[r²SCAN] amorphous oxide with a metal composition of In:Ga:Zn = 4:2:3, In atom (bonded to 5 O and 1 H; to 5 O without the defect; 2.14 Å from the defect) at interstitial H (charge -1; as H on metal; nearest metals Zn at 1.6 Å, In at 2.1 Å, In at 2.9 Å, In at 3.0 Å and In at 3.1 Å) (remark: not checked against measurements; a learned potential made the glass; usually not the lowest form at this charge; without the cell's charged background, about 0.2 eV higher per unit of positive charge; with the core hole its sign may differ): initial-state In 1s core-level binding energy shift relative to the In average in the defect-free film = -0.45 eV, initial-state contribution to the In 1s binding energy shift, referenced to the same atom with no defect present = -0.23 eV
[LAK on r²SCAN geometries] amorphous In-Zn mixed oxide with a molar In-to-Zn ratio of 2:1, O atom (bonded to 3 In and 1 Zn; 3.93 Å from the defect) at an O vacancy (charge +2; the missing O was bonded to 1 In and 3 Zn; nearest metals Zn at 2.0 Å, Zn at 2.0 Å, Zn at 2.3 Å, In at 2.7 Å and In at 3.3 Å) (remark: such values missed their lab check; a learned potential made the glass): electric quadrupole coupling constant C_Q of the O-17 nucleus = -2.81 MHz
[HSE06] Ti-alloyed polar Pca2₁ ZrO2 with Ti on 18.8% of cation sites, zero stress, single Zr26Ti6O64 SQS, single domain, axis 1 ∥ long axis, axis 3 ∥ P (fluorite reference) (remark: not checked against measurements; uncertain, as one strain is very soft; functionals disagree widely): piezo coefficient d33 = -4.5 pm/V
[HSE06 on r²SCAN geometries] amorphous oxide with a metal composition of In:Ga:Zn = 3:1:2, In atom (bonded to 6 O; to 5 O without the defect; 2.60 Å from the defect) at interstitial H (charge -1; as a hydroxyl; nearest metals In at 2.6 Å, In at 2.6 Å, Ga at 2.7 Å, Zn at 2.8 Å and In at 3.1 Å) (remark: such values missed their lab check, which had only other elements; a learned potential made the glass; it may ionize in a larger cell; metals trap two of the electrons, and in HSE06 such forms are almost never as stable as charge +1): C_Q (e²qQ/h) of ¹¹⁵In = 132 MHz